Calculations on cobalt metal (Fm-3m, No. 225) with DFT-PBE yield an enthalpy of formation of 0.0 eV/atom. When it is measured, the formation enthalpy is 0.11 kcal/mol, or 0.00477 eV/atom (β, fcc, 298 K, relative to α hexagonal Co).

With DFT-PBE, we obtain for Ga5As3Te3 (P31m, No. 157) an enthalpy of formation of -0.3 eV/atom.

With DFT-r2SCAN, we obtain for strontium tetrafluoroberyllate (I41/amd, No. 141) a V/N of 14 Å3/atom.

Calculations on Gd2NBr2 (P3m1) with r2SCAN+rVV10 yield an enthalpy of formation of -1.9 eV/atom.

With DFT-r2SCAN, we obtain for Sr3Cu4As4 (Immm, No. 71) an enthalpy of formation of -0.7 eV/atom.

Calculations on Rb2CuAuBr6 (P21/c) with HSEsol yield a calculated band-gap energy of 1.5 eV.

Calculations on BaCdOS (P63mc, No. 186) with DD-r2SCANH with spin-orbit coupling yield a DD-r2SCANH minimum direct gap minus fundamental gap of 0.00 eV.

With HSE06+D3, we obtain for PdPt2S6 (P-1) a calculated band-gap energy of 1.7 eV.